Q: What does r²SCAN molecular dynamics give for the recoil ejection of HfF from the surface of amorphous HfO2 with 6.7 OH per 100 Å², then with 5.0 OH per 100 Å² replaced by F (17.33 eV recoil of HfF as a whole along the outward surface normal, with 3 Hf-O and 2 Hf-F bonds to the surface and Hf 1.91 Å below the highest atom, 1.19 nm² cell, 0 K, single trajectory) (remark: a learned potential made the glass)?
A: The polar emission angle of HfF2O(OH) on clearing the surface is 17 °, the lateral center-of-mass kinetic energy of HfF2O(OH) upon detachment from the surface is 0.14 eV, the internal (rotational + vibrational) kinetic energy of the ejected HfF2O(OH) as it comes clear is 1.37 eV, the E_kin of the slab at the instant the ejected HfF2O(OH) clears the surface is 1.76 eV and the greatest atomic displacement in the substrate at the instant the recoiling HfF2O(OH) escapes is 1.24 angstrom.

Q: What does r²SCAN molecular dynamics give for the recoil ejection of TiO from the surface of (100) surface of TiN, bare before 11.2 N per nm² were replaced by O (collective kick of the TiO unit (shared ligands in) along the surface normal, outward, 4 Ti–O and 3 O–Ti bonds to the surface, Ti at −0.88 Å relative to the highest atom, 0.71 nm² cell, 0 K, one 7.328 eV trajectory)?
A: The exit angle relative to the surface normal as the titanium breaks free is 48 °, the in-plane kinetic energy of Ti on leaving the surface is 0.30 eV, the total kinetic energy of the slab atoms at the moment the Ti comes clear is 1.37 eV and the maximum displacement magnitude among slab atoms when the Ti recoil has just cleared the surface is 0.42 angstrom.

Task: estimate the r²SCAN molecular dynamics result for the recoil ejection of SiI from the surface of hydrogen-terminated silicon (100)-(2×1) with singly capped dimer atoms and 6.8 × 10¹⁴ cm⁻² of iodine in place of hydrogen (single 27.43 eV recoil event, entire SiI fragment knocked perpendicularly away from the surface, initially held by 3 Si–Si bonds with its Si atom 2.45 Å lower than the highest atom, lateral cell area 1.18 nm², 0 K).
Answer: exit angle relative to the surface normal as the silicon breaks free 17 °, in-plane kinetic energy of Si on leaving the surface 0.21 eV, total kinetic energy of the slab atoms at the moment the Si comes clear 0.87 eV and maximum displacement magnitude among slab atoms when the Si recoil has just cleared the surface 0.53 angstrom

Task: estimate the r²SCAN molecular dynamics result for the recoil ejection of AlF from the surface of fluorinated α-Al2O3(0001), with 15.3 bridging F per nm², then modified (O replaced by 2 F: 0.7 per nm²) (Al at z_top − 3.50 Å (z_top = highest atom), AlF kicked as one unit along the outward normal with its shared ligands, bonded to the surface via 2 Al-O, 3 Al-F and 1 F-Al, A = 1.37 nm², T = 0 K, 13.75 eV recoil, single trajectory) (remark: may be off, as the trajectory didn't conserve energy well).
Answer: polar emission angle of Al2F6 on clearing the surface 38 °, lateral center-of-mass kinetic energy of Al2F6 upon detachment from the surface 0.24 eV, internal (rotational + vibrational) kinetic energy of the ejected Al2F6 as it comes clear 2.66 eV, E_kin of the slab at the instant the ejected Al2F6 clears the surface 1.67 eV and greatest atomic displacement in the substrate at the instant the recoiling Al2F6 escapes 0.53 angstrom